In the lab, GaAs (F-43m) shows an electron affinity of 4.07 eV (300 K). We ran r2SCAN on the (001) surface of SC16 GaAs in Pa-3 (10.6 Å film) and found that its CBM depth below vacuum is 4.1 eV. In the lab, K3Sb (P63/mmc) shows a band gap of 1.1 eV (hexagonal, Na3As type, n-type). When hexagonal potassium antimonide is calculated with PBEsol, the calculated Eg (direct) is 0.453 eV. We ran BLYP on BaHfO6SrZr in I-4 and found that its formation energy from the elements is -3.5 eV/atom. When a (10-10)-oriented surface of HfSi (hafnium monosilicide) in P6_3/mmc (12.8 Å film) is calculated with PBEsol (remark: doubtful), the D(E) averaged from about 0.2 eV below to about 0.2 eV above EF is 0.296 states/eV per atom. When a neutral vanadium vacancy in Heusler Fe2SnV (32-atom cell) is calculated with r2SCAN (remark: not the ground state; doubtful), the D(E) averaged from about 0.4 eV below to about 0.4 eV above EF is 0.887 states/eV per atom, the spin polarization near the Fermi level is -46.18 %, the M_tot per cell is 26.06 Bohr magnetons and the maximum site-projected spin moment is 2.236 Bohr magnetons. We ran PBE+D4 on a (111)-oriented surface of Au (gold) in Fm-3m (11.8 Å film) and found that its D(E) averaged from about 0.2 eV below to about 0.2 eV above EF is 0.312 states/eV per atom. We ran PET-OMat-S+D3(BJ) (machine-learned potential) on As at the Te position (site 2 of 3) in Bi2Sb2Se3Te3 in R3m (1 in 12) and found that its ΔE_sub is 0.6 eV. When K2N3Na2PPb2 in Fmm2 is calculated with PET-MAD-S 1.6 (machine-learned potential), the bulk elastic modulus is 33 GPa. When a (100)-oriented surface of Al2BiLaO6 in I-42m (8.1 Å film) is calculated with PBE, the calculated VBM–CBM gap is 2.4 eV. We ran PBEsol on a neutral Zn vacancy (site 1 of 2) in ordered Mg0.25Zn0.75O in Amm2 (32-atom cell) and found that its avg. 1NN radial relaxation around the defect (+ outward, − inward) is 0.204 angstrom and its largest displacement magnitude among host-lattice atoms is 0.231 angstrom. We ran PET-OMat-S+D3(BJ) (machine-learned potential) on Hg2Mg5S4Se4Zn in P1 and found that its isotropic shear modulus μ (Hill approximation) is 16.52 GPa, its Hill-averaged Young's modulus is 45.01 GPa, its largest normal-mode wavenumber at the simulation cell's Brillouin-zone center is 368.1 cm^-1, its formation energy referenced to the Cm phases of HgZn3S2Se2 and HgMg3S2Se2 is 8.968 meV/atom, its Poisson's ratio (Hill) is 0.362 and its aggregate compressional wave velocity VP is 4.174 km/s. When a neutral Mn antisite on the Co site in CoF4Mn in Cmm2 (24-atom cell) is calculated with PBE+U, the calculated energy separation between the highest filled and lowest empty states is 2.691 eV. When B at the N position (next to 6 W) in ordered W0.75Mo0.25N in Cm (1 in 12) is calculated with r2SCAN+rVV10, the D(E) averaged from about 0.4 eV below to about 0.4 eV above EF is 0.475 states/eV per atom. We ran LDA on ordered Hf0.5Zr0.5N in P-6m2 and found that its D(E) averaged from about 0.4 eV below to about 0.4 eV above EF is 0.268 states/eV per atom. We ran BLYP on Mg2Na2PSb in Cm (remark: doubtful: it includes the strain energy of another functional's geometry) and found that its formation energy referenced to the P63mc phases of NaMgP and NaMgSb is 19.13 meV/atom. We ran PBE on the (110) surface of PdNiZn2 in Pmmm (6.5 Å film) and found that its work function is 4.7 eV. When the (110) surface of TiFe in Pm-3m (12.4 Å film) is calculated with r2SCAN+rVV10 (remark: doubtful: it includes the strain energy of another functional's geometry), the surface energy σ is 3.2 J/m2. When Si2As2O in Cmc21 is calculated with MACE-MPA-0 (machine-learned potential), the formation energy from the elements is -0.7 eV/atom. We ran PBEsol on AlGa2InSb4 in Pmm2 and found that its isotropic shear modulus μ (Hill approximation) is 26.99 GPa, its Hill-averaged Young's modulus is 68.37 GPa, its largest normal-mode wavenumber at the simulation cell's Brillouin-zone center is 323.7 cm^-1, its formation energy referenced to the Pmm2 phases of InGa3Sb4 and InAl3Sb4 is 3.508 meV/atom, its Poisson's ratio (Hill) is 0.267 and its empirical Vickers hardness estimate is 4.075 GPa. As measured, AlN (P63mc) has an ionisation energy of 9.5 eV (air-exposed epitaxial film, unchanged after sputter and anneal, synchrotron ARUPS). When a (001)-oriented surface of B1 aluminum nitride (12.2 Å film) is calculated with PBE, the valence band maximum below the vacuum level is 4.8 eV. When B at the F position in FLi2 in P-3m1 (1 in 9) is calculated with PBEsol (remark: doubtful: it includes the strain energy of another functional's geometry), the ΔE_sub is 7.6 eV. We ran PBE on a neutral Mo vacancy (next to 3 S and 3 Se) in MoS2Se2W in P3m1 (36-atom cell) and found that its calculated energy separation between the highest filled and lowest empty states is 0.000 eV. We ran SevenNet-0 (machine-learned potential) on Al2As6Ga3In in Cm and found that its formation energy from the elements is -0.4 eV/atom. When the (110) surface of C in Fd-3m (3.8 Å film, hydrogen-capped) is calculated with HSE06, the CBM depth below vacuum is 1.0 eV.